[r2SCAN meta-GGA] RuPt (R-3m): electron occupation of the 4d subshell per ruthenium atom = 7.1, centre of gravity of the occupied Ru 4d states with respect to the Fermi energy = -3.22 eV, electron occupation of the 5d subshell per platinum atom = 8.9, centre of gravity of the occupied Pt 5d states with respect to the Fermi energy = -3.71 eV